Calculated properties

Crystal	Symmetry	Functional	Remark	Result
MnPrCsTe3	Cmcm, #63	r2SCAN+rVV10	4f moments left out	net magnetic moment 0.00 μB per atom
PtTe	R-3m, #166	DFT-r2SCAN	-	resistivity at 300 K 13.2 μΩ cm
Sn2TiO4	P4_2/mbc, #135	DFT-r2SCAN	-	net magnetic moment 0.00 μB per atom
RuRh8	I4/mmm	r2SCAN with the coupling to phonons	-	Sommerfeld coefficient γ in r2SCAN, with any correction for spin-orbit coupling 27.32 mJ/(mol K²)
stannite InZn2CuSe4 (101) surface	-	DFT-r2SCAN	-	surface energy 0.49 J/m²
delafossite CuFeO2	R-3m	r2SCAN+U	-	free path beyond which half of the heat is carried at 300 K by the Boltzmann equation in r2SCAN+U 76.2 nm; share of the heat-carrying phonons' scattering that is by four-phonon collisions at 300 K by the Boltzmann equation in r2SCAN+U 20.5 %
SnOsSc2	Fm-3m, #225	DFT-r2SCAN	-	formation energy -0.46 eV per atom
GaBe2CuSe4	I-42m, #121	r2SCAN+rVV10	-	shear modulus 42 GPa; Young's modulus 107 GPa
Pd6PaLi	P4/mmm, #123	the bands' velocities (r2SCAN, with PBEsol's spin-orbit correction)	-	plasma energy in r2SCAN, with any correction for spin-orbit coupling 3.55 eV
cubic BAs	F-43m	DD-RSH-CAM with spin-orbit coupling	-	calculated excess of the least direct gap over the band gap by DD-RSH-CAM 2.21 eV
Al2MnSi	P6_3/mmc, #194	DFT-r2SCAN	-	chroma C* 5; lightness L* 68; redness a* 2; yellowness b* -4; least plasma energy over polarisations 1.90 eV; ratio of the second-greatest to the greatest of the three principal plasma energies 0.74
RuK2Cl6 (100) surface	C2/m, #12	DFT-r2SCAN	-	surface energy 0.09 J/m²